When CaGeO3 in Pbca is calculated with r²SCAN, the magnetic moment is 0.0 μ_B/atom.

When Ac3PbC in Pm-3m is calculated with r²SCAN+rVV10, the G is 36 GPa and the modulus of elasticity is 88 GPa.

We ran r²SCAN, with independent particles on RhPd4 in I4/m and found that its optical constant k of the film at 365 nm is 3.14 and its film refractive index at 365 nm is 1.33.

When ZrTe3 in P2_1/m is calculated with rev-vdW-DF2, the enthalpy of formation is -0.7 eV per atom.